Computed values

- In₄GaAsSb₄ (Imm2), under biaxial strain of +1.2% in the (001) plane: PET-OMat-S (machine-learned potential) lowest zone-center optical phonon frequency (negative if imaginary) 31.56 cm^-1